Computed values

According to r2SCAN ΔSCF on r2SCAN+rVV10 geometries, an N atom (bonded to 2 C, and to Hf of the surface) of intact adsorbed pyridine on pristine (001) facet of m-HfO₂ (coverage 0.95 × 10¹⁴ cm⁻²) (remark: its lab check passed, but had no case like this; the surface is metastable, as it has a lower form; a bond of the surface opens) has a N 1s binding energy (referenced to the vacuum level of the adsorbate-free surface, calibrated to one measured line) of 405.78 eV.